Simulation summary

We ran r2SCAN meta-GGA on RaO [Fm-3m] and found that its B_0 is 68 GPa.

We ran G0W0 with spin-orbit coupling on Ca2Sr2BaSi2N6 [C2/c] and found that its calculated bandgap energy is 3.11 eV.

We ran r2SCAN meta-GGA on the (31-1) facet of Ga4CdO7 [C2/c] and found that its surface energy σ is 1.14 J/m^2.

We ran r2SCAN meta-GGA on AuTa48Ge15 [P1] and found that its D_calc is 14.94 g/cc, its formation energy with respect to competing phases is 15 meV atom⁻¹, its atomization energy per atom is 7.23 eV atom⁻¹ and its DOS(E_F) is 0.53 per eV per atom.

We ran r2SCAN meta-GGA on Hf7B10N2 [P-6m2] and found that its heat of formation is -1.23 eV atom⁻¹.

When In2Mo2TiC2 [P63/mmc] is calculated with r2SCAN meta-GGA, the net magnetization is 0.00 μB/atom.

We ran r2SCAN meta-GGA on Al4RhRu3Sc2 [Amm2] and found that its shear modulus μ is 92 GPa and its Young's modulus is 232 GPa.

When the (001) surface of V6Ni20ZnGa [P21/m] is calculated with RPBE (remark: on (001), C next to Ni, O to Ni and Zn), the final-state energy E_FS for CO2 dissociation (adjacent fragments, RPBE) is -0.17 eV.

When TaPdBaRbO6 [F-43m] is calculated with r²SCAN+rVV10, the B_0 is 178 GPa.

When MgZnAl2GeTe3 [Pc] is calculated with r2SCAN meta-GGA, the ε_elec from r2SCAN is 8.24.

We ran the study of a defect (r²SCAN, against HSE06's band edges) on an Au interstitial defect in ZnMgGeO4 [P4122] and found that its formation energy of the defect with the Fermi level at mid-gap, under growth conditions that favour it is 4.70 eV and its formation energy of interstitial Au at mid-gap, referenced to elemental Au is 4.70 eV.

We ran r²SCAN+rVV10 on Ac4PoTe5 [Pmc21] and found that its B_0 is 47 GPa.